compound & symmetry & theory & remark & result \\
\hline
Cs4AsBr & C2/c & r²SCAN+rVV10 & - & energy above the convex hull 43 meV atom⁻¹; cohesive energy of the solid 2.23 eV atom⁻¹; crystal density 3.79 g/cm^3 \\
MoPd$_4$Pt$_4$ & I4/mmm & r²SCAN & - & unscreened Drude ħω_p 4.74 eV; minimum Drude plasma frequency over polarization directions 4.50 eV; localized surface plasmon resonance quality factor −ε$_1$/ε$_2$ at 633 nm 0.43; solar absorptivity of the opaque material 27 %; visible light transmittance of a 10 nm film 10 %; hyperbolic spectral bandwidth Δ(ħω) 0.00 eV \\
Cs3Np3SnSe8 & R-3m & r²SCAN+rVV10 & - & saturation magnetization 0.24 T; DOS spin polarization at E$_F$ 33 % \\
Hf4PdPt & P4/mmm & r²SCAN & metallic, and in good metals electrons carry most of the heat & κ$_e$ (Wiedemann–Franz, 300 K) 44 W/(m K); bulk modulus divided by modulus of rigidity 2.43; longitudinal sound velocity v$_L$ 4.01 km s⁻¹; transverse sound velocity 2.07 km s⁻¹; Debye velocity 2.32 km s⁻¹; Debye temp. 257 K; amorphous limit of the lattice thermal conductivity 0.63 W/(m K) \\